Calculated properties

Task: estimate the r²SCAN result for a Zn atom (bonded to 4 O at 1.91 to 2.14 Å) in a-InGaZnO4 (cooling rate 3 K/ps) (quenched sample no. 7, free of defects) (remark: such values missed their lab check; a learned potential made the glass).
Answer: C_Q(⁶⁷Zn) -20.0 MHz and asymmetry parameter η of the electric field gradient tensor 0.71

Q: What does ωB97M-V/SMD//B3LYP-D4 with 12 explicit outer waters and a learned potential's vibrations give for the aqueous conversion of [CuBr(H2O)3] (tetrahedral, singlet) to [CuBr(H2O)2] (T-shaped, singlet) (reaction balanced with liquid water) (remark: not checked against measurements; unsure by about 10 kJ/mol)?
A: The ΔG° at 25 °C is 2.0 kJ/mol.

Task: estimate the r2SCAN+rVV10 result for the band of the bend of SiH bonded to two C and Si (the higher in wavenumber of 2 such; one mode per cell) at the reacting site before the step C2H2(g) → C2H2* (at the two atoms of one dimer (bare Si and bare Si)) on otherwise H-covered 3C-SiC(001)-2×1 (1.5 nm² cell) (remark: not checked against measurements; less sure, as it couples to atoms that were held).
Answer: absolute IR intensity A per cell (E-field perpendicular to the surface) 0.0 km/mol

Task: estimate the HISS result for oxygen vacancy (V_O) close to the interface between amorphous SiO2 and amorphous InGaZnO4 (model 2) (at a depth of 0.5 Å in amorphous InGaZnO4 from interface 2, with 2 In and 1 Si nearest neighbors) (remark: one site in one model; one charge is only metastable; the glass itself may hold the carrier; the defect moves or rebonds away from this site; not converged with the cell's size; a lower structure may be missing; the same calculation in HSE06 missed its lab check).
Answer: +2/0 CTL referenced to the VBM of amorphous InGaZnO4 3.67 eV

Task: estimate the rev-vdW-DF2 on r2SCAN+rVV10 geometries result for one H2O molecule in amorphous organosilicate dielectric (SiCOH) averaging 0.67 methyl groups per silicon atom (simulated as Si27C18O45H54) (diffusion bottleneck in a single cell, its center 2 Å from the closest atom of the guest-free glass, closest contact d(H···H) = 2.08 Å) (remark: not checked against measurements; the glass is a bond-switching model; a lower path may be missing).
Answer: energy barrier for permeation from the gas phase to the highest saddle point on the most favourable path through the glass 0.02 eV and overall diffusion barrier along the optimal minimum-energy path (MEP) through the glass, referenced to the lowest-energy site 0.56 eV

Task: estimate the PBE0-D3(BJ)//ωB97X-D3(BJ) result for the gas-phase dissociative ionization e⁻ + InCl2(OPh) → InCl2 + OPh⁺ + 2 e⁻ (remark: not checked against measurements).
Answer: thermodynamic threshold energy at 0 K 10.77 eV

Task: estimate the GGA-PBEsol result for diffusion of the Al vacancy along the metastable form of the coincidence interface of IrAl(110) with O-terminated α-quartz SiO2(0001) (periodic interface cell with 10:6 surface cells, 0° between the lattices, SiO2 strain 1.4% × -0.6%) (remark: the same calculation in r2SCAN missed its lab check; an idealized interface; the clean interface may be only metastable).
Answer: barrier height for diffusive migration along [001] 3.41 eV, barrier height for diffusive migration along [1-10] 3.29 eV, lowest-direction migration energy relative to bulk 0.84 eV and migration barrier in the easiest direction minus the bulk's, plus the segregation energy 1.61 eV

Task: estimate the r²SCAN result for an O atom (bonded to 1 In and 2 Ga; 3.27 Å from the defect) at an O vacancy (charge +2; the missing O was bonded to 3 In and 1 Ga; nearest metals In at 2.4 Å, In at 2.4 Å, In at 2.7 Å, Ga at 3.0 Å and Ga at 3.5 Å) in amorphous ternary oxide containing indium and gallium in a mole ratio of 3 to 1 (remark: such values missed their lab check; a learned potential made the glass; includes a lasting rearrangement of the glass).
Answer: ¹⁷O quadrupole coupling constant (C_Q) 5.99 MHz and asymmetry parameter η of the electric field gradient tensor 0.45